perovskite-phase SrTiO3 with Y occupying 3 of the Sr sites and Al occupying 3 of the Ti sites in 8 formula units, one special quasirandom structure, stress-free, space group P1, pseudo-cubic axes ordered a ≤ b ≤ c by PBEsol on r²SCAN+rVV10 geometries (remark: not checked against measurements) → mean Born effective charge of O along a -2.77 e, mean Born effective charge of O along b -2.78 e, mean Born effective charge of O along c -2.74 e
In/Ta-substituted SrTiO3 in the perovskite structure (1 Ti-site In and 1 Ti-site Ta per 4 f.u.), most stable configuration found, fully relaxed, P1 symmetry, pseudocubic a ≤ b ≤ c by PBEsol on r²SCAN+rVV10 geometries (remark: not checked against measurements) → mean Born effective charge of O along a -2.78 e, mean Born effective charge of O along b -2.79 e, mean Born effective charge of O along c -2.87 e
rutile TiO2 with 2 Al_Ti and 1 V_O per 16-f.u. cell, pseudomorphic (110) film on MoO2, lowest-energy arrangement identified, space group C2, parent rutile axes, a ≤ b by PBEsol on r²SCAN+rVV10 geometries (remark: not checked against measurements; the rutile cell can't hold a distortion that may lower it; for one orientation of the dopants) → mean Born effective charge of O along a -2.53 e, mean Born effective charge of O along b -2.53 e, mean Born effective charge of O along c -3.41 e
rutile TiO2 with 1 Sn for Ti in 8 formula units, (110) film at 0% biaxial strain, space group C2/m, the ideal rutile cell's axes a ≤ b by PBEsol on r²SCAN+rVV10 geometries (remark: not checked against measurements) → mean Born effective charge of O along a -2.95 e, mean Born effective charge of O along b -2.95 e, mean Born effective charge of O along c -3.56 e
Zn-doped, O-deficient anatase TiO2 (1 Zn_Ti + 1 V_O in 16 f.u.), stress-free Pm cell, most stable ordering found, in the frame of the ideal anatase cell with a ≤ b by PBEsol on r²SCAN+rVV10 geometries (remark: not checked against measurements) → mean Born effective charge of O along a -3.21 e, mean Born effective charge of O along b -2.97 e, mean Born effective charge of O along c -2.80 e
rocksalt MgO with 8 Mg replaced by Ca in a supercell of 16 formula units, one special quasirandom structure, stress-free, space group P1, pseudo-cubic axes ordered a ≤ b ≤ c by PBEsol on r²SCAN+rVV10 geometries (remark: not checked against measurements) → mean Born effective charge of O along a -2.20 e, mean Born effective charge of O along b -2.21 e, mean Born effective charge of O along c -2.21 e
rutile TiO2 with 2 Al_Ti and 1 V_O per 8-f.u. cell, pseudomorphic (110) film on MoO2, lowest-energy arrangement identified, space group P1, parent rutile axes, a ≤ b by PBEsol on r²SCAN+rVV10 geometries (remark: not checked against measurements) → mean Born effective charge of O along a -2.39 e, mean Born effective charge of O along b -2.36 e, mean Born effective charge of O along c -3.07 e
rutile TiO2 with 1 Zr for Ti in 8 formula units, (110) film clamped to the lattice of SnO2, space group Cm, the ideal rutile cell's axes a ≤ b by PBEsol on r²SCAN+rVV10 geometries (remark: not checked against measurements; functionals give different space groups; for one orientation of the dopants) → mean Born effective charge of O along a -2.85 e, mean Born effective charge of O along b -2.85 e, mean Born effective charge of O along c -3.23 e
SrZrO3 (perovskite), space group 62 (Pnma), zero applied stress, pseudo-cubic basis with c ≥ b ≥ a by PBEsol on r²SCAN+rVV10 geometries (remark: not checked against measurements) → mean Born effective charge of O along a -2.80 e, mean Born effective charge of O along b -2.82 e, mean Born effective charge of O along c -2.82 e
SrTiO3 (perovskite), film orientation: (110), biaxial strain: 0%, SG: R3c, axes: pseudocubic, a ≤ b by PBEsol on r²SCAN+rVV10 geometries (remark: not checked against measurements; its symmetry isn't settled) → mean Born effective charge of O along a -3.24 e, mean Born effective charge of O along b -3.23 e, mean Born effective charge of O along c -3.24 e
Ruddlesden-Popper Sr3Hf2O7, (001) film at -2% biaxial strain, space group C2/c, the ideal Ruddlesden-Popper cell's axes a ≤ b by PBEsol on r²SCAN+rVV10 geometries (remark: not checked against measurements) → mean Born effective charge of O along a -2.64 e, mean Born effective charge of O along b -2.64 e, mean Born effective charge of O along c -2.65 e
Sr3Zr2O7 in the Ruddlesden-Popper structure, (001) film at 0% biaxial strain, space group Cmc21, the ideal Ruddlesden-Popper cell's axes a ≤ b by PBEsol on r²SCAN+rVV10 geometries (remark: not checked against measurements) → mean Born effective charge of O along a -2.71 e, mean Born effective charge of O along b -2.71 e, mean Born effective charge of O along c -2.64 e
rutile TiO2 with 2 Al_Ti and 1 V_O per 24-f.u. cell, lowest arrangement found, stress-free, space group Amm2, the ideal rutile cell's axes a ≤ b by PBEsol on r²SCAN+rVV10 geometries (remark: not checked against measurements) → mean Born effective charge of O along a -2.85 e, mean Born effective charge of O along b -2.85 e, mean Born effective charge of O along c -3.54 e
rutile cell of 16 TiO2 formula units with substitution of 1 Ta for Ti and 1 N for O, most stable of the configurations tested, unstressed, monoclinic Cm, axes as in ideal rutile with a ≤ b by PBEsol on r²SCAN+rVV10 geometries (remark: not checked against measurements) → mean Born effective charge of O along a -3.11 e, mean Born effective charge of O along b -3.11 e, mean Born effective charge of O along c -3.77 e, mean Born effective charge of N along a -3.61 e, mean Born effective charge of N along b -3.61 e, mean Born effective charge of N along c -4.42 e
W-doped rutile TiO2 (2 W on Ti sites and 1 Ti vacancy per 8 formula units), stress-free C2/m cell, most stable ordering found, in the frame of the ideal rutile cell with a ≤ b by PBEsol on r²SCAN+rVV10 geometries (remark: not checked against measurements; its symmetry isn't settled) → mean Born effective charge of O along a -2.87 e, mean Born effective charge of O along b -2.87 e, mean Born effective charge of O along c -3.03 e
TiO2 (anatase, 8 f.u.) with Ca on 1 of the Ti sites and F on 2 of the O sites, lowest in energy of the arrangements tried, relaxed to σij = 0, P-42m space group, indexed on the ideal anatase cell with a ≤ b by PBEsol on r²SCAN+rVV10 geometries (remark: not checked against measurements) → mean Born effective charge of O along a -2.95 e, mean Born effective charge of O along b -2.95 e, mean Born effective charge of O along c -2.79 e, mean Born effective charge of F along a -2.10 e, mean Born effective charge of F along b -2.10 e, mean Born effective charge of F along c -0.94 e
rocksalt MgO with 2 Mg replaced by Be in a supercell of 16 formula units, (001) layer, ε_biaxial = +2%, one quasi-random configuration, SG P1, pseudocubic setting with a ≤ b by PBEsol on r²SCAN+rVV10 geometries (remark: not checked against measurements) → mean Born effective charge of O along a -1.97 e, mean Born effective charge of O along b -1.97 e, mean Born effective charge of O along c -1.95 e
TiO2 in the rutile structure with Te occupying 3 of the Ti sites in 8 formula units, single SQS, zero stress, space group C2, ideal rutile axes with a ≤ b by PBEsol on r²SCAN+rVV10 geometries (remark: not checked against measurements) → mean Born effective charge of O along a -2.57 e, mean Born effective charge of O along b -2.57 e, mean Born effective charge of O along c -3.62 e
rutile TiO2 with 2 Ti replaced by Ga and 2 interstitial lithium in a supercell of 8 formula units, most stable configuration found, cell and ions fully relaxed, C2 symmetry, ideal rutile axes (a ≤ b) by PBEsol on r²SCAN+rVV10 geometries (remark: not checked against measurements; functionals give different forms of the rutile cell) → mean Born effective charge of O along a -2.39 e, mean Born effective charge of O along b -2.34 e, mean Born effective charge of O along c -3.11 e, mean Born effective charge of Li along a 1.19 e, mean Born effective charge of Li along b 1.13 e, mean Born effective charge of Li along c 1.05 e
Sr2ZrO4 in the Ruddlesden-Popper structure, -2% biaxially strained (001) film, orthorhombic Pbca, axes as in the undistorted Ruddlesden-Popper cell, a ≤ b by PBEsol on r²SCAN+rVV10 geometries (remark: not checked against measurements) → mean Born effective charge of O along a -2.64 e, mean Born effective charge of O along b -2.64 e, mean Born effective charge of O along c -2.58 e
oxygen-deficient Al-doped rutile TiO2 (4 Ti-site Al and 2 O vacancies in 8 f.u.), most stable configuration found, cell and ions fully relaxed, P1 symmetry, ideal rutile axes (a ≤ b) by PBEsol on r²SCAN+rVV10 geometries (remark: not checked against measurements; the rutile cell is probably only metastable) → mean Born effective charge of O along a -2.34 e, mean Born effective charge of O along b -2.36 e, mean Born effective charge of O along c -2.58 e
perovskite-type SrTiO3/CaZrO3 superlattice with (111) interfaces, 1 and 1 cation planes in turn, stress-free, space group Pc, pseudocubic axes a ≤ b ≤ c by PBEsol on r²SCAN+rVV10 geometries (remark: not checked against measurements) → mean Born effective charge of O along a -2.95 e, mean Born effective charge of O along b -2.96 e, mean Born effective charge of O along c -2.96 e
perovskite-phase CaTiO3 with La occupying 2 of the Ca sites and Al occupying 2 of the Ti sites in 8 formula units, one special quasirandom structure, stress-free, space group P1, pseudo-cubic axes ordered a ≤ b ≤ c by PBEsol on r²SCAN+rVV10 geometries (remark: not checked against measurements) → mean Born effective charge of O along a -2.86 e, mean Born effective charge of O along b -2.86 e, mean Born effective charge of O along c -2.90 e
LaYO3 (perovskite), space group 62 (Pnma), zero applied stress, pseudo-cubic basis with c ≥ b ≥ a by PBEsol on r²SCAN+rVV10 geometries (remark: not checked against measurements) → mean Born effective charge of O along a -2.76 e, mean Born effective charge of O along b -2.76 e, mean Born effective charge of O along c -2.52 e